* a-In–Ga–Zn–O with cation ratio In:Ga:Zn = 2:3:1, In atom (neighbours O at 2.08, 2.08, 2.11, 2.12 and 2.25 Å; nearest metal Ga at 3.17 Å; 4.44 Å from the defect) at an O vacancy with one H 3.4 Å away (charge 0; as H on metal; the missing O was bonded to 2 In and 2 Ga; the metals nearest to the vacant site are In at 2.2 Å, In at 2.3 Å, Zn at 2.4 Å, In at 2.7 Å and Ga at 3.2 Å): LAK on r2SCAN geometries (remark: not checked against measurements; a learned potential made the glass; the isotropic part lacks core polarization; this form is never the stable one in HSE06) isotropic hyperfine parameter a for In-115 101 MHz, principal hyperfine parameter Aii of ¹¹⁵In (smallest in magnitude) 98.0 MHz, second-strongest principal hyperfine coupling to the indium-115 nucleus 98.0 MHz, ¹¹⁵In A-tensor principal value (largest by absolute value) 107 MHz